Computed values

beta-Ga2O3 in C2/m, C on O's site next to a vacancy of O, on the O site with 3 Ga neighbours at a mean 1.91 Å and the O site with 4 Ga neighbours at a mean 2.01 Å, net spin 0 μB at charge +2 and 1 μB at charge +1, in a metastable form at charge +2
functional: HISS
remark: one charge is never the lowest (negative U); such values missed their lab check
ΔE_rel at q = +2, initial geometry q = +1: 1.02 eV
Huang–Rhys factor on the q = +2 potential energy surface, starting from the q = +1 structure: 22
effective vibrational energy ħΩ of the charge +2 state along the +2/+1 configuration coordinate: 40 meV
ΔE_rel at q = +1, initial geometry q = +2: 1.03 eV
Huang–Rhys factor on the q = +1 potential energy surface, starting from the q = +2 structure: 22
effective vibrational energy ħΩ of the charge +1 state along the +2/+1 configuration coordinate: 40 meV

InGaZnO4 in P2/m, Zn on Ga's site next to a vacancy of Ga, with its cations ordered, net spin 3 μB at charge +1 and 2 μB at charge 0, in a metastable form at charge +1
functional: DD-r²SCAN
remark: the same atoms are lower as another defect; from an extrapolated curve; such values missed their lab check
ΔE_rel at q = +1, initial geometry q = 0: 0.93 eV
Huang–Rhys factor on the q = +1 potential energy surface, starting from the q = 0 structure: 36

Si, defect pair of substitutional Sb and substitutional Te, N↑ − N↓ equivalent to 0 μB at q = +3 and 1 μB at q = +2
functional: HSE06
remark: the pair isn't bound at some charges; such values missed their lab check
ΔE_rel at q = +3, initial geometry q = +2: 0.24 eV
Huang–Rhys factor on the q = +3 potential energy surface, starting from the q = +2 structure: 15
effective vibrational energy ħΩ of the charge +3 state along the +3/+2 configuration coordinate: 15 meV
ΔE_rel at q = +2, initial geometry q = +3: 0.17 eV
Huang–Rhys factor on the q = +2 potential energy surface, starting from the q = +3 structure: 16
effective vibrational energy ħΩ of the charge +2 state along the +3/+2 configuration coordinate: 11 meV

quartz (SiO2) in P3221, defect pair of a Zr-on-Si substitution and an interstitial H atom, total magnetic moment 1 μB for q = 0 and 0 μB for q = -1, metastable configuration at q = 0
functional: HSE06
remark: one charge is never the lowest (negative U); such values missed their lab check
ΔE_rel at q = 0, initial geometry q = -1: 2.11 eV
ΔE_rel at q = -1, initial geometry q = 0: 3.13 eV

monoclinic HfO2 in P21/c, defect pair of a Sc-on-Hf substitution and an interstitial Cu atom, total magnetic moment 0 μB for q = 0 and 1 μB for q = -1, metastable configuration at q = 0
functional: r2SCAN
remark: one charge is never the lowest (negative U); from an extrapolated curve; such values missed their lab check
ΔE_rel at q = -1, initial geometry q = 0: 0.97 eV
Huang–Rhys factor on the q = -1 potential energy surface, starting from the q = 0 structure: 28

α-Al2O3, interstitial Fe atom, total magnetic moment 2 μB for q = +2 and 3 μB for q = +1, metastable configuration at q = +2
functional: HISS
remark: a lower electronic state was found; such values missed their lab check
ΔE_rel at q = +2, initial geometry q = +1: 1.55 eV
Huang–Rhys factor on the q = +2 potential energy surface, starting from the q = +1 structure: 19
effective vibrational energy ħΩ of the charge +2 state along the +2/+1 configuration coordinate: 77 meV
ΔE_rel at q = +1, initial geometry q = +2: 1.61 eV
Huang–Rhys factor on the q = +1 potential energy surface, starting from the q = +2 structure: 19
effective vibrational energy ħΩ of the charge +1 state along the +2/+1 configuration coordinate: 77 meV

4H-SiC in P63mc, defect pair of an O-on-C substitution and a C vacancy defect, hk configuration on the C sublattice, M = 0 μB (q = 0) and 1 μB (q = -1), metastable geometry in the 0 charge state
functional: r2SCAN
remark: such values missed their lab check
ΔE_rel at q = 0, initial geometry q = -1: 0.36 eV
Huang–Rhys factor on the q = 0 potential energy surface, starting from the q = -1 structure: 6.4
effective vibrational energy ħΩ of the charge 0 state along the 0/-1 configuration coordinate: 48 meV
ΔE_rel at q = -1, initial geometry q = 0: 0.30 eV
Huang–Rhys factor on the q = -1 potential energy surface, starting from the q = 0 structure: 5.6
effective vibrational energy ħΩ of the charge -1 state along the 0/-1 configuration coordinate: 44 meV

AlN, defect pair of a B-on-Al substitution and a N vacancy defect, N↑ − N↓ equivalent to 1 μB at q = +2 and 0 μB at q = +1
functional: DD-r²SCAN
remark: such values missed their lab check
ΔE_rel at q = +2, initial geometry q = +1: 1.15 eV
Huang–Rhys factor on the q = +2 potential energy surface, starting from the q = +1 structure: 30
effective vibrational energy ħΩ of the charge +2 state along the +2/+1 configuration coordinate: 34 meV
ΔE_rel at q = +1, initial geometry q = +2: 1.24 eV
Huang–Rhys factor on the q = +1 potential energy surface, starting from the q = +2 structure: 26
effective vibrational energy ħΩ of the charge +1 state along the +2/+1 configuration coordinate: 43 meV